Q: What does rev-vdW-DF2 give for the reaction CH2C(CH)O* → CH2C(C)O* + H* on Ru(10-11) (remark: this method missed its lab check)?
A: The transition-state energy relative to the adsorbed reactant is 0.40 eV.

Task: estimate the RPBE//rev-vdW-DF2 result for the reaction Mo(CH3C(CH2)(CH3)N)((CH3)3CN)* → Mo((CH3)3CN)* + CH3C(CH2)(CH3)N* on Si-terminated hexagonal MoSi2(10-11) (remark: the saddle has no imaginary mode on a rigid slab).
Answer: transition-state energy relative to the adsorbed reactant 1.07 eV

Task: estimate the rev-vdW-DF2 result for IrCl(CO)2(ads) → Ir(CO)2(ads) + Cl(ads) on Si-terminated IrSi(011) (axes b < a < c) (remark: this method missed its lab check).
Answer: transition-state energy relative to the adsorbed reactant 0.60 eV

Task: estimate the optB88-vdW//rev-vdW-DF2 result for the reaction CO* → C* + O* on Al-terminated Al3Ta(110) (remark: the same calculation in rev-vdW-DF2 missed its lab check).
Answer: transition-state energy relative to the adsorbed reactant 0.67 eV and ETS − E(gas-phase reactant) -0.24 eV

Q: What does rev-vdW-DF2 give for the reaction RhCp(CO)2* → Rh(cyclo[CCHCHCHCH])(CO)2* + H* on Rh(111) precovered with 1.9 (Cp) per nm² (1.57 nm² cell) (remark: this method missed its lab check on clean surfaces' barriers)?
A: The transition-state energy relative to the adsorbed reactant is 0.70 eV, the ETS − E(gas-phase reactant) is -2.46 eV and the change in transition-state energy from the clean surface, with both energies relative to the gas is 0.18 eV.

Q: What does optB88-vdW//rev-vdW-DF2 give for N2H4* → 2 NH2* on Hf/N-terminated HfN(100) (remark: the same calculation in rev-vdW-DF2 missed its lab check; the program warned about an electronic state)?
A: The transition-state energy relative to the adsorbed reactant is 0.19 eV and the ETS − E(gas-phase reactant) is -1.31 eV.

Q: What does rev-vdW-DF2 give for the decomposition of the ZnCl adsorbate to Zn and Cl adatoms on molybdenum (110) (remark: this method missed its lab check)?
A: The transition-state energy relative to the adsorbed reactant is 0.07 eV.

Task: estimate the rev-vdW-DF2 result for the formation of 2 O* from O2* on Ir(111) carrying 1.2 EtCp groups/nm² (A = 1.61 nm²) (remark: this method missed its lab check on clean surfaces' barriers).
Answer: transition-state energy relative to the adsorbed reactant 0.27 eV and reverse reaction barrier with respect to separately adsorbed products 2.45 eV

Q: What does RPBE//rev-vdW-DF2 give for the reaction SiICH3* → SiCH3* + I* on Si-terminated C54-TiSi2(111)?
A: The transition-state energy relative to the adsorbed reactant is 0.29 eV.

Task: estimate the rev-vdW-DF2 result for the reaction Ta(NH)F4* → Ta(HF)NF3* on N-terminated ε-TaN(10-11) (remark: this method missed its lab check).
Answer: transition-state energy relative to the adsorbed reactant 1.61 eV

Q: What does RPBE//rev-vdW-DF2 give for the reaction SiFI* → SiI* + F* on Si-terminated NiSi2(111) (remark: only an estimate, as no saddle converged)?
A: The transition-state energy relative to the adsorbed reactant is 0.62 eV.

Task: estimate the r²SCAN+rVV10//rev-vdW-DF2 result for *CH3OH → *CH3 + *OH on β-Mo2N(001) (Mo/N-terminated) (remark: the same calculation in rev-vdW-DF2 missed its lab check; may include the slab's own magnetism).
Answer: transition-state energy relative to the adsorbed reactant 1.20 eV and ETS − E(gas-phase reactant) 0.10 eV

Task: estimate the rev-vdW-DF2 result for the reaction P2* → 2 P* on Al-terminated θ-CuAl2(001) (remark: this method missed its lab check; the surface itself rearranges).
Answer: transition-state energy relative to the adsorbed reactant 0.15 eV

Task: estimate the optB88-vdW//rev-vdW-DF2 result for Si2Cl6* → 2 SiCl3* on Co/Si-terminated CoSi(100) (remark: the same calculation in rev-vdW-DF2 missed its lab check).
Answer: transition-state energy relative to the adsorbed reactant 0.30 eV and ETS − E(gas-phase reactant) -1.47 eV

Task: estimate the rev-vdW-DF2 result for the reaction CH3OH* → CH3* + OH* on Si-terminated Mo3Si(110) (remark: this method missed its lab check).
Answer: transition-state energy relative to the adsorbed reactant 1.39 eV and ETS − E(gas-phase reactant) 0.64 eV

Task: estimate the r²SCAN+rVV10//rev-vdW-DF2 result for SiHF2* → SiF2* + H* on Co/Si-terminated CoSi2(110) (remark: the same calculation in rev-vdW-DF2 missed its lab check).
Answer: transition-state energy relative to the adsorbed reactant 0.11 eV

Task: estimate the optB88-vdW//rev-vdW-DF2 result for Si3H8* → SiH3SiH2* + SiH3* on Si-terminated PtSi(011) (lattice parameters b < a < c) (remark: the same calculation in rev-vdW-DF2 missed its lab check).
Answer: transition-state energy relative to the adsorbed reactant 0.68 eV and ETS − E(gas-phase reactant) 0.09 eV

Task: estimate the optB88-vdW//rev-vdW-DF2 result for AlH(CH3)2Br* → Al(CH3)2Br* + H* on Al/Sc-terminated Al3Sc(111) (remark: the same calculation in rev-vdW-DF2 missed its lab check; only an estimate, as no saddle converged).
Answer: transition-state energy relative to the adsorbed reactant 0.00 eV

Q: What does r²SCAN+rVV10//rev-vdW-DF2 give for the decomposition of surface-bound CHCHCCH to surface-bound CHCHCC and hydrogen adatom on Cu(111) (remark: the same calculation in rev-vdW-DF2 missed its lab check)?
A: The transition-state energy relative to the adsorbed reactant is 1.37 eV.

Q: What does r²SCAN+rVV10//rev-vdW-DF2 give for the reaction CH3CO* → CH3* + CO* on Ni(111) (remark: the same calculation in rev-vdW-DF2 missed its lab check)?
A: The transition-state energy relative to the adsorbed reactant is 0.99 eV.

Task: estimate the RPBE//rev-vdW-DF2 result for cleavage of bromine from surface-bound CH3Br, with CH3 and Br both staying adsorbed, on tetragonal WSi2(112) terminated by silicon.
Answer: transition-state energy relative to the adsorbed reactant 0.59 eV and ETS − E(gas-phase reactant) 0.63 eV

Task: estimate the r²SCAN+rVV10//rev-vdW-DF2 result for CHCNCH* → CHNCC* + H* on Al/Co-terminated CoAl(110) (remark: the same calculation in rev-vdW-DF2 missed its lab check; the slab's lower magnetic state isn't used).
Answer: transition-state energy relative to the adsorbed reactant 1.23 eV

Q: What does rev-vdW-DF2 give for the elementary step *NbCl → *Nb + *Cl on the Si-terminated (10-12) surface of NbSi2 (remark: this method missed its lab check)?
A: The transition-state energy relative to the adsorbed reactant is 1.20 eV.

Q: What does optB88-vdW//rev-vdW-DF2 give for the reaction cyclo[C(CC)CCHCHCH]* → cyclo[CCCHCHCH]* + C2* on Al/Ir-terminated IrAl(110) (remark: the same calculation in rev-vdW-DF2 missed its lab check; a much lower path may exist)?
A: The transition-state energy relative to the adsorbed reactant is 1.62 eV.